amorphous Ga-Zn oxide (Ga:Zn = 1:5), O atom (neighbours Zn at 1.93 Å (which has 4 O), Zn at 1.93 Å (4 O), Zn at 1.93 Å (4 O); 3.76 Å from the defect) at an O vacancy holding one H (charge +1; as H on metal; the missing O was bonded to 1 Ga and 2 Zn; nearest metals Ga at 1.7 Å, Zn at 1.9 Å, Zn at 2.1 Å, Ga at 3.2 Å and Zn at 3.2 Å); HSE06 ΔSCF on r²SCAN geometries (remark: not checked against measurements; a learned potential made the glass; without the cell's charged background, about 0.2 eV higher per unit of positive charge); core-electron binding energy shift ΔCEBE of O 1s from the O mean in the defect-free film: -0.66 eV
α-cristobalite SiO2(101) with 4.9 single silanols per nm², O atom (in CH5O3Si; bonded to H and O; accepting an H bond from O, donating an H bond to O) of the adsorbed product of the step O-SiH2Me* + O3 → O-SiHMe(OOOH)* (earlier: SiH3Me binds at O-H and loses H as H2), coverage 0.61 per nm²; PBEsol ΔSCF on r²SCAN+rVV10 geometries (remark: not checked against measurements; the product may have lower forms; less sure, as electrons probably drifted into a level that the hole pulls down); BE(O 1s) − BE(O 1s, O bonded to O in O3 gas): -2.38 eV
nitrided SiO2 on the polar faces of 4H-SiC, O atom (bonded to 2 Si at 1.61 to 1.62 Å with an angle of 136°; 2.2 Å from the defect's centre; 2.2 Å into the amorphous SiO2 from the interface at the C face (000-1) of 4H-SiC) at an O vacancy (charge 0; 3.4 Å into the amorphous SiO2 from the interface at the C face (000-1) of 4H-SiC) in a stack; r²SCAN ΔSCF on HSE06 geometries (remark: atoms' shifts narrowly missed their lab check; one small model of the interface); O 1s CLS vs. the same atom with the defect absent: 0.03 eV
W(001)/o-Hf0.5Zr0.5O2/W(001) capacitor with an excess of 6.0 O/nm², O atom (bonded to 1 W at 2.03 Å and 2 Zr at 2.12 to 2.15 Å; 3.1 Å from the defect's centre; 2.2 Å into the orthorhombic Hf0.5Zr0.5O2 from the electrode's outer plane that the polarization points towards) at N on O's site (in the electrode's outer plane that the polarization points towards) in a stack; PBEsol ΔSCF on r²SCAN geometries (remark: atoms' shifts narrowly missed their lab check; one small model of the interface; the stack has a lower, rebuilt form; includes a wider rearrangement of the stack; atoms move off their sites; the shift's zero is unsure by a few tenths of an eV); O 1s binding-energy shift relative to the defect-free orthorhombic Hf0.5Zr0.5O2 mean line, 3–5.5 Å from the metal interface: -0.03 eV; initial-state part of the O 1s shift (relative to the mean line 3 to 5.5 Å from the metal in the orthorhombic Hf0.5Zr0.5O2 without the defect): 0.61 eV; final-state (screening) part of the O 1s shift (relative to the mean line 3 to 5.5 Å from the metal in the orthorhombic Hf0.5Zr0.5O2 without the defect): -0.64 eV
monoclinic HfO2(001) between Ti3AlC(001) electrodes, O atom (bonded to 1 Al at 1.86 Å and 2 Hf at 2.03 to 2.08 Å; 3.1 Å from the defect's centre; 2.0 Å into the monoclinic HfO2(001) from the electrode's outer plane) at Si on Ti's site (in the electrode's outer plane) in a stack; r²SCAN ΔSCF (remark: atoms' shifts narrowly missed their lab check; one small model of the interface; atoms move off their sites; the stack's own moments are left out); O 1s CLS vs. the same atom with the defect absent: 0.11 eV
bare Al(111), O atom (in O3Ru; bonded to Ru, and to 2 Al of the surface; one of 2 alike) of reacted RuO4 (split into O3Ru (on Al) and O (on Al)), coverage 0.91 per nm²; PBEsol ΔSCF on r²SCAN+rVV10 geometries (remark: not checked against measurements; other products may be lower); O 1s binding energy shift relative to O bonded to Ru in gas-phase RuO4 (work function of the adsorbate-free surface added): -4.39 eV
amorphous oxide of Ga and Zn in the atomic ratio 2:1, O atom (neighbours Ga at 1.83 Å (which has 4 O), Ga at 1.93 Å (4 O), Ga at 2.11 Å (5 O); 1.51 Å from the defect) at an O vacancy (charge +2; the missing O was bonded to 3 Ga; nearest metals Ga at 1.9 Å, Ga at 1.9 Å, Ga at 2.1 Å, Ga at 3.2 Å and Zn at 3.5 Å); r²SCAN ΔSCF (remark: not checked against measurements; a learned potential made the glass; includes a lasting rearrangement of the glass; without the cell's charged background, about 0.2 eV higher per unit of positive charge); core-electron binding energy shift ΔCEBE of O 1s from the O mean in the defect-free film: 0.42 eV
Al2O3 on Al0.25Ga0.75N(0001), O atom (bonded to 4 Al at 1.83 to 1.98 Å; 2.4 Å from the defect's centre; 2.7 Å into the amorphous Al2O3 from the interface at the Ga face (0001) of Al0.25Ga0.75N) at an O vacancy with added F (charge +1; 0.8 Å into the amorphous Al2O3 from the interface at the Ga face (0001) of Al0.25Ga0.75N) in a stack; HSE06 ΔSCF (remark: atoms' shifts narrowly missed their lab check; one small model of the interface; the glass has partly ordered); core-level shift (CLS) of O 1s from its mean binding energy inside the pristine (defect-free) amorphous Al2O3: 1.37 eV
amorphous oxide of In and Ga in the atomic ratio 2:1, O atom (neighbours In at 2.09 Å (which has 5 O), In at 2.10 Å (5 O), In at 2.23 Å (6 O); 2.7 Å from the defect) at an O vacancy holding one H (charge +1; as H on metal; the missing O was bonded to 2 In and 1 Ga; nearest metals Ga at 2.0 Å, In at 2.1 Å, In at 2.2 Å, In at 3.4 Å and In at 3.6 Å); r²SCAN ΔSCF (remark: not checked against measurements; a learned potential made the glass; includes a lasting rearrangement of the glass; without the cell's charged background, about 0.2 eV higher per unit of positive charge); core-electron binding energy shift ΔCEBE of O 1s from the O mean in the defect-free film: -0.25 eV
m-ZrO2, C(O)–Nb(Zr) complex, charge -1, on the O site with 4 Zr at 2.15 to 2.27 Å, atom: O with 2 Zr at 2.02 to 2.04 Å and 1 Nb at 2.28 Å, 2.3 Å from the defect; r²SCAN ΔSCF (remark: such values missed their lab check); ΔEB(O 1s) relative to the same site in the perfect lattice: -0.36 eV; O 1s core-level shift with respect to the site-averaged pristine bulk value: -0.58 eV; O 1s BE shift due to initial-state effects, relative to the same lattice site in the pristine bulk: -0.25 eV; core-hole screening component of the oxygen 1s XPS chemical shift vs. the same crystallographic site in the defect-free crystal: -0.11 eV
bixbyite In2O3, Al(In)–W(In) complex, charge +3, on the In site with 6 O at 2.13 to 2.23 Å, atom: O with 1 Al at 2.00 Å, 1 W at 2.09 Å, 2 In at 2.33 to 2.40 Å and 1 O at 2.55 Å, 2.0 Å from the defect; HSE06 ΔSCF on r²SCAN geometries (remark: such values missed their lab check); O 1s XPS chemical shift relative to the defect-free host: 1.40 eV
amorphous In-Ga-Zn-O (In:Ga:Zn = 2:3:1), O atom (neighbours Ga at 1.79 Å (which has 4 O), In at 2.08 Å (5 O), In at 2.11 Å (6 O)), defect-free, melt-quenched sample 8; HSE06 ΔSCF on r²SCAN geometries (remark: not checked against measurements; a learned potential made the glass); core-electron binding energy shift ΔCEBE of O 1s from the O mean in the defect-free film: -0.02 eV